{"compound": "ordered NiSi0.25Ge0.75", "space_group": "Pm, #6", "system": "+1% biaxial strain in the (001) plane", "method": "DFT (PBE)", "remark": "doubtful", "energy relative to the unstrained cell [meV/atom]": 1.965}